DFT results

PBEsol run on ScCoB2 in No. 38 finished: volume = 11 Å³/atom
PET-OMAD-S (machine-learned potential) run on TaIr5 in C2/m finished: volume = 15 Å³/atom
PBEsol run on MoV4 in I4/m finished: volume = 13 Å³/atom
PBEsol run on β-TiCu3 finished: volume = 13 Å³/atom
PBEsol run on NbFe2Pt in No. 123 finished: volume = 13 Å³/atom
PBEsol run on La2MnRh2 in No. 71 finished: volume = 21 Å³/atom
PBEsol run on CsRbH2Te2 in No. 11, 2 + 2 superlattice finished: volume = 35 Å³/atom
PET-OMat-S (machine-learned potential) run on Ni2BC in Amm2, 1 + 1 superlattice finished: volume = 8 Å³/atom
HSE06 run on Na2Cu2BrClI2 in P3m1, 1 + 1 superlattice finished: volume = 31 Å³/atom
MACE-MPA-0 (machine-learned potential) run on Ti2Ni3 in No. 139 finished: volume = 13 Å³/atom
r2SCAN run on Hf2ZnN in No. 63 finished: volume = 15 Å³/atom
r2SCAN+rVV10 run on SrCaF4 in No. 123, 1 + 1 superlattice finished: volume = 15 Å³/atom